Computed values

1. CoNi4Pt in Imma: r2SCAN formation energy 0.0 eV/atom
2. Ca2PbPtO6 in P21/c: r2SCAN formation energy -1.8 eV/atom
3. YbFeTeO6 in P-31c: r2SCAN+U formation energy -2.1 eV/atom
4. Cu5Au3Zn3 in Cm: r2SCAN formation energy -0.1 eV/atom